tetragonal Pd4Bi3 (space group I4/mmm)
functional: PBEsol
formation energy per atom: -0.25 eV atom⁻¹

monoclinic MnCoNiSe3 (space group P2_1/m), nanosheet, 1 layer
functional: r²SCAN+rVV10
remark: doubtful
work function Φ: 5.18 eV

monoclinic cobalt phosphorus trisulfide (space group C2/m), nanosheet, 1 layer
functional: r²SCAN+rVV10
cleavage energy: 0.32 J/m2

MgY2Se3, (001) slab, about 9 Å thick (on the ordered crystal's own axes), with Dy for the outermost Y
functional: PBEsol
near-E_F spin polarization: -86.01 %
maximum local spin moment: 4.436 μB